Compound  Case  Functional  Remark  Result
a 4-atom Mg cluster on bare GaAs(110)  lowest flat-lying form  r2SCAN+rVV10  the flat form isn't level  minimum Mg–Mg distance within the cluster 2.93 Å; min. distance to a surface arsenic atom 2.61 Å; cluster net charge from Bader analysis 4.34 e; Hirshfeld-partitioned net spin moment on the supported cluster 0.0 μB; binding energy of the cluster to the surface, relative to the free cluster in the same frozen geometry (positive if bound) 5.76 eV
a 5-atom Mg cluster on bare Si(100), with buckled dimers (p(2×2))  lowest flat-lying form  r2SCAN+rVV10  -  minimum Mg–Mg distance within the cluster 3.03 Å; min. distance to a surface silicon atom 2.61 Å; Hirshfeld-partitioned net spin moment on the supported cluster 0.1 μB; binding energy of the cluster to the surface, relative to the free cluster in the same frozen geometry (positive if bound) 9.83 eV